{"compound": "RbLuSe4", "space_group": "P4/nbm, #125", "method": "r²SCAN+rVV10", "density of states effective mass for electrons [m₀]": 2.1, "conduction-band effective DOS at 300 K [per cm³]": 7.7e+19, "splitting between the lowest and second-lowest conduction bands [eV]": 0.25, "mh* [m₀]": 0.44, "mdh* [m₀]": 1.1, "valence band effective density of states Nv at 300 K [per cm³]": 2.8e+19}
{"compound": "NpIClF", "space_group": "R3m, #160", "method": "r²SCAN+rVV10", "density of states effective mass for electrons [m₀]": 24, "conduction-band effective DOS at 300 K [per cm³]": 2.9e+21, "E(next same-spin CB) − E(lowest CB) [eV]": 0.00, "ΔE from CBM to opposite-spin CBM [eV]": 0.79, "mdh* [m₀]": 41, "valence band effective density of states Nv at 300 K [per cm³]": 6.5e+21}
{"compound": "BaCaReN3", "space_group": "P6_3/mmc, #194", "method": "r²SCAN", "density of states effective mass for electrons [m₀]": 3.7, "conduction-band effective DOS at 300 K [per cm³]": 1.8e+20, "splitting between the lowest and second-lowest conduction bands [eV]": 0.29, "mh* [m₀]": 0.90, "mdh* [m₀]": 7.3, "valence band effective density of states Nv at 300 K [per cm³]": 5e+20}
{"compound": "Li2RaGeS4", "space_group": "I-42m, #121", "method": "r²SCAN", "density of states effective mass for electrons [m₀]": 0.48, "conduction-band effective DOS at 300 K [per cm³]": 8.2e+18, "splitting between the lowest and second-lowest conduction bands [eV]": 2.04, "mh* [m₀]": 1.3, "mdh* [m₀]": 1.2, "valence band effective density of states Nv at 300 K [per cm³]": 3.3e+19}
{"compound": "Fe3OF5", "space_group": "Pmn2_1, #31", "method": "r²SCAN+U", "density of states effective mass for electrons [m₀]": 16, "conduction-band effective DOS at 300 K [per cm³]": 1.5e+21, "E(next same-spin CB) − E(lowest CB) [eV]": 0.02, "mh* [m₀]": 10, "mdh* [m₀]": 13, "valence band effective density of states Nv at 300 K [per cm³]": 1.1e+21}
{"compound": "AgPdInO4", "space_group": "Imma, #74", "method": "r²SCAN", "density of states effective mass for electrons [m₀]": 0.49, "conduction-band effective DOS at 300 K [per cm³]": 8.7e+18, "splitting between the lowest and second-lowest conduction bands [eV]": 0.84, "mh* [m₀]": 1.8, "mdh* [m₀]": 4.2, "valence band effective density of states Nv at 300 K [per cm³]": 2.2e+20}
{"compound": "Cu3Co3Te2O12", "space_group": "I2_13, #199", "method": "r²SCAN+U", "density of states effective mass for electrons [m₀]": 8.6, "conduction-band effective DOS at 300 K [per cm³]": 6.3e+20, "E(next same-spin CB) − E(lowest CB) [eV]": 0.00, "ΔE from CBM to opposite-spin CBM [eV]": 0.61, "mh* [m₀]": 8.4, "mdh* [m₀]": 7.6}
{"compound": "LiBaAgGeS4", "space_group": "I-4, #82", "method": "r²SCAN", "density of states effective mass for electrons [m₀]": 0.48, "conduction-band effective DOS at 300 K [per cm³]": 8.3e+18, "splitting between the lowest and second-lowest conduction bands [eV]": 1.93, "mh* [m₀]": 0.92, "mdh* [m₀]": 0.89, "valence band effective density of states Nv at 300 K [per cm³]": 2.1e+19}
{"compound": "CeBrCl3", "space_group": "C2/m, #12", "method": "r²SCAN+rVV10", "density of states effective mass for electrons [m₀]": 35, "conduction-band effective DOS at 300 K [per cm³]": 5.1e+21, "splitting between the lowest and second-lowest conduction bands [eV]": 0.00, "mh* [m₀]": 1.3, "mdh* [m₀]": 1.4, "valence band effective density of states Nv at 300 K [per cm³]": 4.1e+19}
{"compound": "YSbO3", "space_group": "R3m, #160", "method": "r²SCAN", "density of states effective mass for electrons [m₀]": 1.4, "conduction-band effective DOS at 300 K [per cm³]": 4.3e+19, "splitting between the lowest and second-lowest conduction bands [eV]": 1.64, "mh* [m₀]": 2.9, "mdh* [m₀]": 10, "valence band effective density of states Nv at 300 K [per cm³]": 8.4e+20}
{"compound": "strontium selenite", "space_group": "P2_1/m, #11", "method": "r²SCAN", "density of states effective mass for electrons [m₀]": 2.8, "conduction-band effective DOS at 300 K [per cm³]": 1.1e+20, "splitting between the lowest and second-lowest conduction bands [eV]": 0.51, "mh* [m₀]": 2.3, "mdh* [m₀]": 4.3, "valence band effective density of states Nv at 300 K [per cm³]": 2.3e+20}
{"compound": "RbFePaO5", "space_group": "C2/c", "method": "r²SCAN+U", "density of states effective mass for electrons [m₀]": 0.98, "conduction-band effective DOS at 300 K [per cm³]": 2.4e+19, "E(next same-spin CB) − E(lowest CB) [eV]": 0.43, "mh* [m₀]": 3.7, "mdh* [m₀]": 3.5, "valence band effective density of states Nv at 300 K [per cm³]": 1.7e+20}